Calculated properties

We ran r2SCAN meta-GGA on an In atom (bonded to 6 O; to 5 O without the defect; 2.56 Å from the defect) at interstitial H (charge +1; as a hydroxyl; nearest metals Zn at 2.5 Å, In at 2.6 Å, In at 2.7 Å, In at 2.9 Å and In at 3.2 Å) in amorphous In-Ga-Zn-O (In:Ga:Zn = 2:1:1) (remark: such values missed their lab check, which had only other elements; a learned potential made the glass) and found that its quadrupole coupling C_Q of ¹¹⁵In is 236 MHz and its field-gradient asymmetry η is 0.23. We ran r2SCAN meta-GGA on an In atom (bonded to 5 O and 1 H; to 6 O without the defect; 1.85 Å from the defect) at interstitial H (charge -1; as H on metal; nearest metals Zn at 1.7 Å, In at 1.8 Å, Ga at 2.9 Å, Zn at 3.0 Å and In at 3.2 Å) in amorphous InGaZnO4 (remark: such values missed their lab check, which had only other elements; a learned potential made the glass; usually not the lowest form at this charge; includes a lasting rearrangement of the glass) and found that its quadrupole coupling C_Q of ¹¹⁵In is 98 MHz and its field-gradient asymmetry η is 0.25. When an In atom (bonded to 6 O; 3.05 Å from the defect) at interstitial H (charge -1; as H on metal; nearest metals In at 1.8 Å, Zn at 2.1 Å, In at 2.6 Å, Zn at 2.8 Å and In at 3.0 Å) in amorphous In-Ga-Zn-O (In:Ga:Zn = 4:1:1) is calculated with LAK on r²SCAN geometries (remark: such values missed their lab check, which had only other elements; a learned potential made the glass; usually not the lowest form at this charge), the quadrupole coupling C_Q of ¹¹⁵In is -160 MHz. We ran r2SCAN meta-GGA on an In atom (bonded to 6 O; 2.72 Å from the defect) at interstitial H (charge -1; as a hydroxyl; nearest metals Zn at 2.6 Å, In at 2.7 Å, In at 2.8 Å, Zn at 2.9 Å and Zn at 2.9 Å) in amorphous In-Zn oxide (In:Zn = 1:3) (remark: such values missed their lab check, which had only other elements; a learned potential made the glass; it may ionize in a larger cell; metals trap two of the electrons, and in HSE06 such forms are almost never as stable as charge +1) and found that its quadrupole coupling C_Q of ¹¹⁵In is 305 MHz and its field-gradient asymmetry η is 0.41.